Simulation summary

At the PET-MAD-S 1.6 (machine-learned potential) level, CdAtCl [C2] shows an energy of mixing from CdAt2 and CdCl2 in the I-42d structure of 7.34 meV/atom.